Zn2SnO4 [P4122], Ce on Sn's site by r2SCAN meta-GGA (remark: this charge state isn't settled) -> distance from the Ce atom to its nearest neighbour, O (charge +1) 2.13 Å, displacement of the Ce atom from the lattice site (charge +1) 0.22 Å